Simulation summary

additional He atom in a-W2N, single model, transition state limiting the easiest long-range path, neighbours W (1.85 Å), W (2.04 Å), N (2.27 Å), ZPE not included / PBEsol on rescaled r²SCAN geometries (remark: not checked against measurements; for H in metallic glasses such barriers are mostly above the measured ones; a learned potential made the glass) / Ea,perm per atom (He gas reference) 3.91 eV / diffusion activation energy ED 2.74 eV
GaN (space group P6_3mc) doped with 6.1×10²⁰ cm⁻³ of Y replacing 1.39% of the Ga atoms, regularly spaced neutral dopants, constrained to the pristine r2SCAN cell, no SO coupling / LAK on r²SCAN geometries (remark: not checked against measurements) / centre of the Y d level in the conduction band measured from the top of the valence band 5.54 eV / lower edge of the resonant Y d level in the CB with respect to the VBM 5.38 eV / top of the Y d states in the conduction band, measured from the valence band maximum 5.67 eV / electron occupancy of the resonant Y d level in the CB 0.0 % / dopant (Y) contribution to the Y d level within the conduction band (CB) 34 %
β-Si3N4(0001) (NH2: 6.0 nm⁻², NH: 6.0 nm⁻²), band of the wag of NH2 bonded to Hf and Si (mixed with the Si-N stretch of NH bonded to Hf and Si; the higher in wavenumber of 2 such; 2 modes per cell) at the reacting site after the step N-H* + N-HfCl3* → (N)2HfCl2* + HCl (earlier: HfCl4 binds at N-H and loses Cl as HCl), A_cell = 1.5 nm² / r²SCAN+rVV10 (remark: not checked against measurements; the product may have lower forms) / absolute IR intensity A per cell (E-field perpendicular to the surface) 110 km/mol
Si(100)-(2×1), with one Cl on each dimer atom, etch step Cl(g) → Cl (on its neighbour Si), with none of the surface's bonds parted (the first reaction of Cl• near the C-Si back bond of (*Si)2(*SiCl)CCl; C in place of the reacting Si atom), 1.18 nm² cell / rev-vdW-DF2//r²SCAN+rVV10 (remark: r2SCAN+rVV10 missed its lab check on barriers; another bond may react more easily; its electronic state is in doubt; semilocal DFT tends to lower or remove radicals' barriers; the etchant has already bound at the start; the saddle may be that of another motion; without the halogen atom's spin-orbit coupling) / TS energy relative to separated reactants -1.48 eV
wurtzite AlN (#186), Ga-S pair (GaAl–SN), charge 0, spin 1/2, about Cs symmetry, nucleus: N with 3 Al at 1.85 to 1.89 Å and 1 Ga at 1.96 Å, 1.96 Å from the atom with the most spin, mean of 2 alike / r²SCAN on HSE06 geometries (remark: in a test radical the isotropic part was over 25% off the all-electron value) / a_iso(¹⁴N) 51.3 MHz / axial part b of the ¹⁴N hyperfine interaction (A∥ = a_iso + 2b) 4.10 MHz
MoO2Br2/Si-terminated Mo3Si(110) with an H precoverage of 14.8 nm⁻², lateral cell area: 1.35 nm² / rev-vdW-DF2 (remark: this method missed its lab check on clean surfaces; the layer rearranges into a higher form than its reference, and a lower one may exist; it may split as it lands) / ΔE_ads relative to the clean surface (positive = weaker adsorption) 0.35 eV
α-quartz SiO2 (P3221), Al on Si's site next to interstitial Li, charge -1, spin 1/2, about C1 symmetry / PBEsol on HSE06 geometries (remark: this charge is never the stable one) / total aluminum spin population 0.00 electrons / total lithium spin population 0.02 electrons / total oxygen spin population 0.49 electrons / total silicon spin population 0.50 electrons
reaction SiH3CH3* → CH3* + SiH3* on Si-terminated C54-TiSi2(111) precovered with 10.3 CH3 per nm², lateral cell area: 1.36 nm² / optB88-vdW//rev-vdW-DF2 (remark: the same calculation in rev-vdW-DF2 missed its lab check on clean surfaces' barriers; the surface itself rearranges; the layer rearranges into a lower form than its reference; the layer has a lower arrangement that the search missed; counts from the reactant's rearranged layer; may include a further rebuilding of the surface; the barrier may be too low, as DFT didn't follow the whole path) / activation barrier relative to the adsorbed reactant 2.99 eV
gaseous RuH(hfac)(CO)2, name: dicarbonyl(hexafluoroacetylacetonato)hydridoruthenium / r²SCAN-D4//ωB97X-D3(BJ) (remark: not checked against measurements) / ionisation energy (vertical) 9.19 eV / AIE 9.07 eV / EA_vert 1.57 eV / AEA 2.09 eV / anion vertical electron detachment energy (VEDE) 2.36 eV
bare β-Ga2O3(010), ordered monolayer of the thiol C10H5F17S (R-SH → RS* + H*, R = 1H,1H,2H,2H-perfluorodecyl, H* on a surface anion), 1.46 × 10¹⁴ molecules/cm², 1 per cell / rev-vdW-DF2 (remark: not checked against measurements; the uncoated surface has a lower, rebuilt form) / reaction energy per molecule relative to the uncoated surface and gas-phase molecules (negative = favorable) -3.50 eV / grafting energy per unit area from the vapour onto the ungrafted surface (negative = favourable) -5.1 eV/nm²
a-In-Zn-O (cation ratio In:Zn = 1:5), In atom (bonded to 5 O; 3.81 Å from the defect) at an O vacancy with one H 2.2 Å away (charge -1; as H on metal; the missing O was bonded to 4 Zn; the metals nearest to the vacant site are Zn at 1.6 Å, Zn at 1.6 Å, Zn at 1.9 Å, Zn at 2.3 Å and Zn at 3.4 Å) / r²SCAN (remark: such values missed their lab check, which had only other elements; a learned potential made the glass; it may ionize in a larger cell; metals trap two of the electrons, and in HSE06 such forms are almost never as stable as charge +1) / nuclear quadrupole interaction constant C_Q(¹¹⁵In) 248 MHz / asymmetry ηQ of the quadrupole coupling tensor 0.42
conversion of the ring species cyclo[C(CH2CH3)(SiCl)CHCHCHCH]* to cyclo[C(CH2CH3)(Si)CHCHCHCH]* with release of Cl* onto Co/Si-terminated CoSi2(110) / optB88-vdW//rev-vdW-DF2 (remark: the same calculation in rev-vdW-DF2 missed its lab check) / activation barrier relative to the adsorbed reactant 0.65 eV
a-SiO2 with one OH per six Si and one extra Rh atom, lowest-energy site per supercell, averaged over supercells / r²SCAN (remark: not checked against measurements; the glass is a bond-switching model; inside a band) / triple donor level (2+/3+) above Ev -1.14 eV
BaZrO3-based perovskite alloy with 1 Nb on the Zr sublattice and 1 N on the O sublattice per 8 formula units, most favorable arrangement found, cell and ions relaxed, space group P4, referred to pseudo-cubic axes a ≤ b ≤ c / GGA-PBEsol (remark: not checked against measurements) / unit-cell edge length a 4.157 Å / lattice parameter b 4.157 Å / c 4.197 Å / volume per f.u. 72.50 Å3 / average cation–anion–cation bond angle between linked octahedra 173.2 °
hydroxylated monoclinic HfO2(001), with 7.6 bridging OH per nm², reaction O-H* + Ta(NMe2)5 → O-Ta(NMe2)4* + HNMe2 (first ligand exchange), 1.06 nm² cell / r²SCAN+rVV10 / d_Ta-O (new bond, final state) 2.14 Å
SiH2Cl2* → SiH2Cl* + Cl* on Si-terminated NbSi2(10-12) with 9.1 Cl nm⁻² preadsorbed, lateral cell area: 1.53 nm² / optB88-vdW//rev-vdW-DF2 (remark: the same calculation in rev-vdW-DF2 missed its lab check on clean surfaces' barriers; the layer has a lower arrangement that the search missed; the surface itself rearranges; counts from the reactant's rearranged layer; the top may be too high, as its layer is in a higher form than the reactant's; the search may have missed a lower arrangement of the layer; may include a further rebuilding of the surface; any barrier to entering the layer is left out; only an estimate, as no saddle converged) / transition-state energy referenced to the vapour-phase reactant 1.47 eV
Nb diffusion along the coincidence interface of Rh(111) with Ti-terminated TiN(111), matched at 16:13 surface cells, rotated by 13.9°, TiN strained by -0.4% and -0.4% / r²SCAN (remark: this method missed its lab check; an idealized interface; metastable, as the host can rebuild around the defect) / energy difference between the substitutional Nb–vacancy pair on Rh sites and the most stable state of Nb there 1.21 eV
NbC (#225), Cl interstitial (Cl_i), lowest-energy site, Cl kicks out C and occupies its site, Cl coordinated by 6 Nb and 6 C, host C displaced off-lattice / r²SCAN (remark: rough, from a coarse k-mesh) / defect relaxation volume 20.7 Å3
Mo3Al (#223), phosphorus trapped by the molybdenum vacancy / r²SCAN (remark: not checked against measurements) / log₁₀ cv for 50% P trapping at 100 °C (cv in vacancies per host atom) -93.1 / log₁₀ cv for 50% P trapping at 400 °C (cv in vacancies per host atom) -51.9 / log₁₀ cv for 50% P trapping at 800 °C (cv in vacancies per host atom) -32.9
amorphous multicomponent oxide with In, Ga and Zn cations in a mole ratio of 1:3:2, O atom (bonded to 2 In and 2 Zn; 3.75 Å from the defect) at interstitial H (charge -1; as a hydroxyl; nearest metals Ga at 2.3 Å, Zn at 2.4 Å, Zn at 2.7 Å, In at 2.8 Å and Ga at 2.8 Å) / LAK on r²SCAN geometries (remark: such values missed their lab check; a learned potential made the glass; metals trap two of the electrons, and in HSE06 such forms are almost never as stable as charge +1; includes a lasting rearrangement of the glass; the sign means little, as η is near 1) / NQCC C_Q for ¹⁷O 1.67 MHz
bare amorphous Al2O3, one impact of a neutral 50 eV Ar atom, at normal incidence, aim 0.1 Å from the highest Al, passing 0.10 Å from Al 0.5 Å beneath the top and 1.69 Å from O at the top, slab at T = 0 K, depths relative to the highest host atom (positive below, negative above) / r²SCAN molecular dynamics (remark: one trajectory, not a mean; a learned potential made the glass) / ΔE_pot at 0.8 fs -0.03 eV / ΔE_pot at 5 fs -0.03 eV / ΔE_pot at 9.2 fs 0.24 eV / ΔE_pot at 13.4 fs 2.52 eV / ΔE_pot at 18.6 fs 23.04 eV / ΔE_pot at 19.5 fs 24.39 eV
carbon interstitial (C_i) in the vicinity of the Al2O3–4H-SiC(0001) interface, depth 1.1 Å in a-Al2O3 from interface 1 with the Si face (0001) of 4H-SiC, bonding 1Al+2O (charge +2) and 3Al+1O (charge -2) / HSE (remark: one site in one model; the defect moves or rebonds away from this site; its depth differs with its charge) / integrated spin density in charge state -2 0.00 μ_B / shortest bond distance from the C atom, to a neighbouring O, charge state -2 1.505 Å / IAO charge of the C atom, charge state -2 -0.78 e
a-Ga-Zn-O (cation ratio Ga:Zn = 5:1), O atom (bonded to 3 Ga; 2.73 Å from the defect) at an O vacancy with one H 2.0 Å away (charge -1; as H on metal; the missing O was bonded to 3 Ga; the metals nearest to the vacant site are Ga at 1.2 Å, Ga at 1.5 Å, Ga at 2.9 Å, Ga at 3.3 Å and Ga at 3.5 Å) / r²SCAN (remark: not checked against measurements; a learned potential made the glass; metals trap two of the electrons; includes a lasting rearrangement of the glass; without the cell's charged background, about 0.2 eV higher per unit of positive charge; with the core hole its sign may differ) / O 1s BE shift (initial state only) vs. mean O BE of the defect-free film 0.13 eV / O 1s BE shift (initial state only, same atom, defective minus pristine) -0.42 eV
wurtzite GaN co-doped with Mg (16.7% of cation sites) and Si (16.7% of cation sites), (0001)-oriented film at -2% epitaxial strain, biaxial, one Ga32Mg8Si8N48 special quasirandom structure, uniform switching through the hexagonal layered (h-BN-type) phase / GGA-PBEsol (remark: not checked against measurements) / energy barrier to polarisation reversal, ΔEb 591.4 meV per formula unit / relative energy of the reversed state (initial state = 0, dopants not redistributed) 2.3 meV per formula unit / spontaneous polarization Ps (half the switched charge along c) 142.6 μC cm⁻²
glassy La2O3, reaction La-O + H2O → La-OH + H-O of one molecule with one La-O bond, at the first-order saddle point, one 2.34 Å La–O bond taken as typical, attacked La bonded to 7 O, leaving O to 4 La angled at 96°, 102°, 102° from the bond / r²SCAN+rVV10 (remark: a learned potential made the glass; other bonds change too; the attacked bond doesn't fully break) / Bader charge on La at the site of attack 2.09 e / AIM charge on the departing oxygen atom -1.39 e / Bader charge of the molecule-derived O -1.33 e / QTAIM charge of the transferred H atom 0.62 e
a-In-Zn-O (cation ratio In:Zn = 1:2), O atom (neighbours Zn at 1.92 Å (which has 4 O), Zn at 1.93 Å (4 O), In at 2.25 Å (5 O), In at 2.58 Å (6 O)), defect-free, melt-quenched sample 4, broadened by 1 eV, energy scale aligned to the experimental peak of ZnO / LAK with a full core hole on r²SCAN geometries (remark: not checked against measurements; a learned potential made the glass) / O K-edge absorption cross section at the 1st of 3 peaks 0.83 Mb / O K-edge absorption cross section at the 2nd of 3 peaks 0.50 Mb / O K-edge absorption cross section at the 3rd of 3 peaks 0.48 Mb
a-In-Ga-O (cation ratio In:Ga = 3:1), O atom (neighbours In at 2.03 Å (which has 4 O), In at 2.18 Å (5 O), In at 2.20 Å (5 O); 2.93 Å from the defect) at an O vacancy (charge +1; the missing O was bonded to 2 In and 1 Ga; nearest metals Ga at 1.7 Å, In at 2.3 Å, In at 2.4 Å, In at 3.1 Å and Ga at 3.5 Å) / HSE06 on r²SCAN geometries (remark: a learned potential made the glass; this form is never the stable one in HSE06) / s-projected atomic spin population (PAW sphere) 0.005 electrons / p contribution to the atom's net spin in its projector augmented-wave (PAW) sphere 0.052 electrons
amorphous Ga-Zn oxide (Ga:Zn = 2:1), O atom (bonded to 2 Ga and 1 Zn; 3.60 Å from the defect) at an O vacancy (charge +2; the missing O was bonded to 2 Ga and 1 Zn; nearest metals Zn at 2.2 Å, Ga at 2.9 Å, Ga at 3.4 Å, Ga at 3.4 Å and Zn at 3.4 Å) / r²SCAN (remark: not checked against measurements; a learned potential made the glass; includes a lasting rearrangement of the glass; without the cell's charged background, about 0.2 eV higher per unit of positive charge; with the core hole its sign may differ) / O 1s BE shift (initial state only) vs. mean O BE of the defect-free film 0.16 eV / O 1s BE shift (initial state only, same atom, defective minus pristine) -0.19 eV
Ti3SiC2 (#194), Cr on the Si site (CrSi) / r²SCAN (remark: not checked against measurements) / defect formation energy of dissolved Cr, chemical potentials fixed by bulk Cr and bulk Si 1.76 eV
wurtzite ZnO (P63mc), Cu on Zn's site next to Mg on Zn's site, charge +1, spin 1, about C1 symmetry, nucleus: Zn with 4 O at 1.95 to 2.04 Å, 3.29 Å from the atom with the most spin / HSE / quadrupole coupling constant of ⁶⁷Zn 11.5 MHz / asymmetry of the EFG tensor 0.26 / integrated spin magnetization in the atom's Voronoi volume 0.003 electrons / s-projected spin magnetization within the atom's PAW sphere -0.002 electrons / l = 1 component of the spin population in the atom's PAW sphere -0.001 electrons / d-orbital spin population in the atom's PAW sphere 0.007 electrons
Si2N2O (#36), Cr on the Si site (CrSi), total spin moment of 1 μB in the +1 charge state and 2 μB in the 0 charge state / DD-r²SCAN / donor level (0/+) above Ev 1.09 eV / donor ionization energy (0/+) 6.96 eV
Ga7AlAs8 (#216), F on the As site (FAs), site 16e of an ordered alloy, neighbours 1×Al and 3×Ga, ⟨d⟩ = 2.45 Å, all Δμ = 0 (elemental references) / rev-vdW-DF2 with HSE06 band edges (remark: not checked against measurements) / formation energy for EF in the middle of the band gap -1.71 eV / ground-state defect charge for EF − EV = Eg/2 0.00 e